First-principles data

crystal & case & method & remark & Eb(C 1s) − Eb(1s of C bonded to 3 H and O in gaseous Hf(OMe)4) [eV] \\
\hline
α-cristobalite SiO2(101) with 4.9 single silanols per nm² & C atom (in C2H7HfO2S; bonded to 3 H and O; one of 2 alike) of the adsorbed product of the step O-Hf(OMe)3* + H2S → O-Hf(OMe)2(SH)* + MeOH (earlier: Hf(OMe)4 monomer binds at O-H and loses OMe as MeOH), coverage 0.61 per nm² & HSE06 ΔSCF on r²SCAN+rVV10 geometries & not checked against measurements; the product may have lower forms & -0.13 \\